Computed values

Q: What does r²SCAN+rVV10 shifted to the HSE06 gap give for K2Zn2CrSe4 (C2/m)?
A: The refractive index at 589 nm nearly normal to the ab plane is 2.21, the n (λ = 589 nm, E at 3° to a) is 2.29 and the refractive index n$_b$ at 589 nm is 2.31.

Task: estimate the r²SCAN result for Pd5 Pt6 Ta1 (Immm, no. 71).
Answer: real permittivity ε′ at 633 nm -14 and optical dielectric constant (imaginary part, 633 nm) 27

Q: What does r²SCAN+rVV10 give for Ca1 Sb2 Sn2 (R$\bar{3}$m, no. 166)?
A: The optical absorption per unit volume of a small spherical particle in water between 400 and 700 nm is 6.1 μm²/μm³ and the optical absorption per unit volume of a small spherical particle in water between 700 and 1350 nm is 2.1 μm²/μm³.

Q: What does r²SCAN give for Al4 S7 Sn1 (Pc, no. 7)?
A: The mean Bader charge on aluminum atoms is 2.34 e, the mean Bader charge on tin atoms is 1.09 e and the mean Bader charge on sulfur atoms is -1.50 e.

Q: What does r²SCAN give for Ge2 O12 S1 Ta2 (Cc, no. 9)?
A: The crystallographic density D$_x$ is 4.60 g cm⁻³.

Q: What does r²SCAN+rVV10 give for Cl8 Sn1 Tl6 (R$\bar{3}$, no. 148)?
A: The energy above hull (E$_{hull}$) is 41 meV per atom, the cohesive energy E$_c$ is 3.05 eV/atom, the crystallographic density D$_x$ is 5.82 g cm⁻³ and the formation energy per atom including spin-orbit coupling is -1.109 eV/atom.

Q: What does HSE give for F9 Ni1 Pb2 Rb3 (P$\bar{3}$m1, no. 164)?
A: The calculated band gap is 5.12 eV.

Task: estimate the HSE result for Cl3 O1 V1 (Pnma, no. 62).
Answer: calculated band gap 3.88 eV